{"compound": "V_O + 2 H near the a-SiO2/a-InGaZnO4 interface", "system": "2.2 Å into the amorphous InGaZnO4 from interface 1", "method": "TASK", "remark": "one site in one model; one charge is only metastable; the glass itself may hold the carrier; the passivant doesn't stay bonded at the defect; includes a wider rearrangement of the stack; an unsure charge correction; the same calculation in HSE06 missed its lab check", "(+4/+3) charge transition level above the a-InGaZnO4 VBM [eV]": 3.28}